DFT results

| Crystal | Case | Method | Remark | Charge state of lowest formation energy for EF at the MoS₂ monolayer VBM [e] | Thermodynamically stable charge state q at EF = Ec of monolayer MoS₂ [e] |
|---|---|---|---|---|---|
| O vacancy near the interface of an amorphous SiO₂ layer on a MoS₂ monolayer | 5.1 Å into the amorphous SiO2 from interface 1, at a site bonded to 2 Si | HSE06+D3(BJ) | one site in one model; shallow levels aren't counted | 2 | 0.00 |